Calculated properties

Al3NPAs [Imm2], neutral N vacancy, 30-atom cell | r2SCAN meta-GGA | average displacement of first-nearest-neighbor atoms away from the defect site 0.182 Å | maximum host-atom displacement 0.293 Å
tetragonal intermetallic TiNiCu [I4mm, #107], neutral copper vacancy, cell size N_atoms = 27 | GGA-PBE | average displacement of first-nearest-neighbor atoms away from the defect site -0.030 Å | maximum host-atom displacement 0.555 Å